At the r²SCAN level, fcc Rh Σ9 (114)[1-10] symmetrical tilt grain boundary with Si impurity (one solute per 1.23 nm² of boundary area) (remark: this method missed its lab check) shows an energy change on moving the solute from a substitutional site in bulk Rh to the most stable segregation site of -0.41 eV.